Computed values

crystal; case; method; net spin on the atom (in its Voronoi cell) [electrons]
diamond cubic Si; Ga substitutional complexed with a Ga substitutional, charge -1, spin 1/2, about D3d symmetry, nucleus: Si with 4 Si at 2.35 to 2.36 Å, 3.75 Å from the atom with the most spin, mean of 6 alike; PBEsol on HSE06 geometries; 0.030